DFT results

(10-10)-oriented Hf3ZrN4 surface (space group P6_3/mmc)
functional: DFT-r2SCAN
E_surf: 2.06 J/m²

AgZn2InPo4 (space group I-4), no spin
functional: DFT-HSE06
mean atomic volume: 34.6 A^3/atom